Computed values

With r2SCAN, we obtain for Hf2VFe5B2 (P4/mbm) a N(E_F) of 0.36 per eV per atom.

Calculations on CsPaH2Br8 (P-1) with r2SCAN+rVV10 yield an effective mass of holes at 3° to the ac-plane normal of 2.8 m₀, an effective hole mass along a direction 4° from the a axis of 3.6 m₀ and a hole effective mass m_h* at 6° from the (001) normal of 12 m₀.